formula; case; functional; remark; shortest bond length Cl-Zn (to the surface) [Å]; longest bond length Cl-Zn (to the surface) [Å]; height above the adsorbate-free surface's top heavy atom [Å]
fluorinated wurtzite ZnO(10-10), with 11.9 F per nm²; Cl atom (bonded to 2 Zn of the surface) of reacted BCl3 (split into BCl2 (on O) and Cl (on Zn)), coverage 0.75 per nm²; r2SCAN+rVV10; "the surface is metastable, as it has a lower form; other products may be lower"; 2.22; 2.36; 0.1